DFT results

Mg$_3$ScGaO$_6$ (R3m, #160), [1$\bar{1}$00], [0001] shear strain component = +1.5%
functional: PET-OMat-S (machine-learned potential)
E(ε) − E(0): 0.520 meV atom⁻¹
shearing stress: 0.910 GPa

Sr3ZrTi2O9 (P4/mmm), -1% biaxial strain in the (110) plane
functional: rigid-ion Morse (force field)
E(ε) − E(0): 2.792 meV atom⁻¹
avg. in-plane stress (+ = tension): -3.511 GPa

VSe (Cmcm, #63), [010], [001] shear strain component = +1.5%
functional: SevenNet-l3i5 (machine-learned potential)
remark: doubtful: it relaxed to a cell whose proportions differ from the given one's by over 8%
E(ε) − E(0): 0.793 meV atom⁻¹
shearing stress: 0.949 GPa

Zn$_4$S$_3$O (P3m1, #156), under biaxial strain of -2% in the (0001) plane
functional: DFT-PBEsol
E(ε) − E(0): 7.795 meV atom⁻¹
avg. in-plane stress (+ = tension): -3.252 GPa

PdGeO$_2$ (R$\bar{3}$m, #166), under biaxial strain of +2.4% in the (0001) plane
functional: MACE-MPA-0 (machine-learned potential)
E(ε) − E(0): 6.710 meV atom⁻¹
avg. in-plane stress (+ = tension): 3.622 GPa

TaNbN2 (C2/m), -2.4% uniaxial strain along [100]
functional: CHGNet 0.3.0 (machine-learned potential)
E(ε) − E(0): 1.291 meV atom⁻¹
axial stress under uniaxial loading (tensile positive): -1.570 GPa

LaYHf2O7 (Imma), +1% biaxial strain in the (100) plane, other dimensions held
functional: DFT-PBEsol
remark: doubtful
E(ε) − E(0): 3.242 meV atom⁻¹

Cs$_2$MoNaF$_6$ (Fm$\bar{3}$m, #225), under biaxial strain of +2.4% in the (111) plane
functional: PET-OMat-S (machine-learned potential)
E(ε) − E(0): 4.163 meV atom⁻¹
avg. in-plane stress (+ = tension): 1.461 GPa